fluorite-type nickel disilicide (110)/monoclinic alumina (100) stack by r²SCAN+rVV10 (remark: this method failed a lab check: work of separation) => separation work 0.38 J m-2